Calculated properties

At the GGA-PBEsol level, substitutional Bi on the Zr site (Bi_Zr) in HfZrO₄ (hafnium zirconium oxide) in Pban, orthorhombic (1 in every 4 substituted) shows a total spin moment per cell of 1 μ_B and a maximum local spin moment of 0.153 μ_B. According to BLYP, the (0 1 0) surface plane of Ge1 Ni2 Si1 in Pmc2₁, orthorhombic (11.2 Å thick) has a density of electronic states g(E) within roughly 0.2 eV on either side of the Fermi level of 0.487 states/eV per atom. According to GGA-PBEsol, the (0 0 1) surface plane of bcc Ta (21.3 Å thick) has a density of electronic states g(E) within roughly 0.2 eV on either side of the Fermi level of 1.117 states/eV per atom. According to GGA-PBE, Ba7SrZn4S12 in Pm has a calculated VBM–CBM gap of 2.13 eV. According to GGA-PBEsol, the (0 1 0) surface plane of PtNiCu₂ intermetallic in C2/m, monoclinic (5.3 Å thick) has a density of electronic states g(E) within roughly 0.2 eV on either side of the Fermi level of 1.346 states/eV per atom. According to GGA-PBEsol, a neutral Ti vacancy defect (Vac_Ti) in TiTaNb₂C₄ (titanium tantalum niobium carbide) in P4mm, tetragonal (32-site supercell, all Δμ = 0 relative to the elemental phases) has an energy of formation of 6.40 eV. Experiment gives Au (fcc, Fm-3m) a mean surface energy of 1.4 J/m² (solid surface tension). According to WC, the (1 1 1) surface plane of Au (7.1 Å thick) (remark: doubtful: it includes the strain energy of another functional's geometry) has an E_surf of 0.97 J/m^2. At the HSE06@PBE level, the (1 1 0) surface plane of thortveitite-type In₂Si₂O₇ (10.4 Å thick) shows a calculated lowest direct bandgap of 4.353 eV.